Simulation summary

* Ba3Pt2Zn4 intermetallic (C2/m): r2SCAN meta-GGA reflectivity for light of wavelength 450 nm 43 %, reflectivity for light of wavelength 550 nm 51 %, reflectivity for light of wavelength 633 nm 57 %, reflectivity for light of wavelength 650 nm 57 %